Task: estimate the vdW-DF-cx result for a (100)-oriented film of Pt2Pd3Zn2 (≈13-Å-thick layer with the outermost Pd substituted by Ni, indices in the ordered crystal's lattice basis).
Answer: magnetization M 0.09 μB per atom